DFT results

crystal	case	theory	remark	result
near-interfacial Pt_Si defect with H incorporated in Si₄O₅N₂-on-Si(001)	at a depth of 3.4 Å in the Si from interface 1	hybrid DFT (HSE06)	one site in one model	total spin magnetization in charge state +1 0.00 μ_B
oxygen vacancy with 2 adjacent Hf replaced by 2 La near the interface between amorphous HfO₂ and amorphous InGaZnO₄	d_int = 5.7 Å (in a-HfO₂, from interface #1)	hybrid DFT (HSE06)	one site in one model	total spin magnetization in charge state +2 0.00 μ_B